HSE predicts that SnInTa6 [Pm-3] (remark: doubtful: it includes the strain energy of another functional's geometry) has an energy of mixing from Ta3Sn and Ta3In in the Pm-3n structure of 2.032 meV/atom.